{"compound": "Ni2CuPt3Nb6", "space_group": "C2/m", "system": "at 20 GPa", "method": "r²SCAN", "softest optical mode frequency at q = 0 (negative if unstable) [cm-1]": 98.63}
{"compound": "Ag2SI4", "space_group": "I4/m", "method": "EV93", "theoretical E_gap [eV]": 1.54}